DFT results

formula	symmetry	system	functional	remark	result	measured
U2Fe2Sn	P4/mbm	-	LDA	-	density of states within about 0.2 eV of the Fermi level 0.906 states/eV per atom	-
KIBr2	R-3m	-	SevenNet-0 (machine-learned potential)	-	volume 52.3 Å³/atom	-
HfAs	R3m	-	GGA-PBEsol	-	density of states within about 0.4 eV of the Fermi level 0.281 states/eV per atom	-
YCuZn	P-62m	(10-10) facet, slab thickness = 6.1 Å	r2SCAN+SOC	doubtful: it includes the strain energy of another functional's geometry	surface energy 1.53 J/m2	-
HfFeGe	I4/mmm	(001) surface, 19.7 Å film	r²SCAN	-	work function 3.38 eV	-
HgZn7S8	Cm	neutral Hg-on-Zn antisite (site 1 of 7), 32-atom cell, from the pure elements	GGA-PBEsol	-	formation energy 1.38 eV	-
LaSbP2	Cm	(010) facet, slab thickness = 11.9 Å	r²SCAN	-	mean distance to the nearest neighbour 2.626 Å; distance between the film's outermost nuclei 10.47 Å	-
SrCaZn2Si2	P-3m1	neutral Ca vacancy, supercell of 24 atoms	r2SCAN+SOC	-	density of states within about 0.4 eV of the Fermi level 0.371 states/eV per atom	-
Sr4Pt2Cu6PbAs7	C2	close pair	r²SCAN	-	density of states within about 0.4 eV of the Fermi level 0.374 states/eV per atom	-
HfSSe	Cm	sheet, 2 layers	r2SCAN+D3(BJ)	doubtful	ionization potential 6.14 eV	-
alpha-zirconium monosilicide	-	(110) facet, slab thickness = 5.0 Å	r2SCAN+SOC	-	work function 4.15 eV	-
scandium dioxide	C2/m	Zr substitutional on Sc, sublattice concentration 1/8	HSE06	-	computed widest gap near the Fermi level 2.111 eV; computed gap between filled and empty levels 0.000 eV; net spin moment of the cell 1 μB; largest spin moment on one atom 0.241 μB	-
CrZrTaC3	Imm2	(010) facet, slab thickness = 6.7 Å	HSEsol	-	magnetic moment 0.43 μB/atom	-
Zr3PdNi3As4	Pm	neutral Pd on the Ni site (11-fold site), supercell of 33 atoms	HSE06	-	density of states within about 0.4 eV of the Fermi level 0.189 states/eV per atom	-
Ti2Ru	P4/mmm	Au substitutional on Ru, sublattice concentration 1/8	r²SCAN	-	lattice constant a 3.083 Å; lattice constant c 9.779 Å; mean distance from the doped site to its 8 nearest neighbours 2.730 Å; change in volume per atom 1.109 %	-
copper antimony disulfide	C2/c	(110) facet, slab thickness = 14.7 Å	SOGGA	-	electron affinity 4.40 eV	CuSbS2 (phase not stated): electron affinity = 3.43 eV (measured ionisation energy minus 300 K indirect gap, XPS and optical absorption)